Calculated properties

Task: estimate the r2SCAN meta-GGA result for SiGe (F-43m) with V on 3.12% of the Si sites (7.3×10²⁰ cm⁻³) (ordered alloy, periodic array of neutral dopants, at the undoped r2SCAN lattice, no spin-orbit coupling) (remark: not checked against measurements).
Answer: V share of the CB edge 11 % and conduction-band-edge spin splitting ΔEc (minority − majority) 0.009 eV